{"formula": "Ca4ZrTi3Si4O20", "sg": "P-1", "xc": "r2SCAN", "nearest-neighbour bond length d(Si–O) [angstrom]": 1.63, "nearest-neighbour bond length d(Ti–O) [angstrom]": 1.84, "nearest-neighbour bond length d(Zr–O) [angstrom]": 2.03, "nearest-neighbour bond length d(Ca–O) [angstrom]": 2.25}
{"formula": "ZnAg2I4", "sg": "Pmn21", "xc": "r²SCAN+rVV10", "nearest-neighbour bond length d(Zn–I) [angstrom]": 2.61, "nearest-neighbour bond length d(Ag–I) [angstrom]": 2.81}
{"formula": "CuNaO2", "sg": "C2/m", "xc": "r2SCAN", "nearest-neighbour bond length d(Cu–O) [angstrom]": 1.83, "nearest-neighbour bond length d(Na–O) [angstrom]": 2.35}
{"formula": "FeP2O7", "sg": "P21/m", "xc": "r²SCAN+U", "nearest-neighbour bond length d(P–O) [angstrom]": 1.50, "nearest-neighbour bond length d(Fe–O) [angstrom]": 1.98}